| formula | symmetry | system | method | remark | change in the relaxed work of separation per Li atom (its segregation energy from the crystal to the new surface, negative if it embrittles) [eV] | relative change in the relaxed work of separation (from the pure crystal's) [%] |
|---|---|---|---|---|---|---|
| Ir (iridium) | #225 | cleavage fracture on a (111) plane decorated with Li_Ir substitutional defects, 3.91 Li per nm² or 1 per 4 primitive cells of the plane, neutral cell, cut between atomic planes 2.22 Å apart | r2SCAN+rVV10 on r2SCAN geometries | the same calculation in r2SCAN missed its lab check | -0.13 | -1.4 |